Calculations on hexagonal TiCo6Ge6 (space group P6/mmm) (uniaxially strained by -1% along [11-20]) with r2SCAN meta-GGA yield a mean transverse strain of 0.215 %.

With PET-OMAD-S (machine-learned potential), we obtain for rhombohedral BeHgZn2S4 (space group R3m) a volume of 19.2 Å³/atom.

Calculations on orthorhombic Pb2SeS3 (space group Pmc21) with GGA-PBEsol yield a volume of 23.7 Å³/atom.

With EAM (force field), we obtain for trigonal FeCoPd2 (space group P3m1) a shear modulus (Hill average) of 53.47 GPa, a Young's modulus (Hill average) of 145.6 GPa, an elastic constant C11 of 261.1 GPa, an elastic constant C12 of 161.6 GPa, an elastic constant C13 of 117.1 GPa and an elastic constant C33 of 266.1 GPa.

With HSE06 hybrid DFT, we obtain for tetragonal ZrSnSi2O8 (space group I-4) (-1.5% (001) biaxial strain) a calculated band gap of 4.99 eV.

Calculations on tetragonal Ba2Pd4As3Sb (space group P-4m2) with N12 yield a density of states within about 0.2 eV of the Fermi level of 0.569 states/eV per atom.

With GGA-PBEsol, we obtain for Pb4Sn3S6Se (space group Cm) (+1% uniaxial strain along [010]) a volume of 25.2 Å³/atom.

Calculations on trigonal Al3B5N5As3 (space group P3m1) with GGA-PBEsol yield a density of states within about 0.4 eV of the Fermi level of 0.079 states/eV per atom.

Calculations on tetragonal Cs2NbCl4I2 (space group I4/mmm) with PET-MAD-S 1.6 (machine-learned potential) yield a volume of 35.3 Å³/atom.

With MACE-MPA-0 (machine-learned potential), we obtain for rhombohedral Nb2Hf2C3 (space group R3m) an energy of formation of -0.71 eV/atom.

Calculations on tetragonal VAl4 (space group I4/m) with HSE06 hybrid DFT yield a volume of 14.9 Å³/atom.

With GGA-PBEsol, we obtain for orthorhombic Pt3AlNi4 (space group Pmm2) (remark: without LO-TO splitting) a top optical phonon of 305 cm-1.

Calculations on orthorhombic FePd2PtNi4 (space group Pmmm) with HSE06 hybrid DFT yield a calculated band gap of 0.00 eV.

Calculations on tetragonal Co2PdPt4 (space group I4mm) with MACE-MPA-0 (machine-learned potential) yield a bulk modulus of 235 GPa.

Calculations on orthorhombic VRh (space group Pmma) (cell parameters taken from NbRh) with DFT-LDA yield a net moment of 0.00 μB/atom.

Calculations on hexagonal La6InGe2 (space group P-62m) with r2SCAN+SOC yield a density of states within about 0.2 eV of the Fermi level of 0.909 states/eV per atom.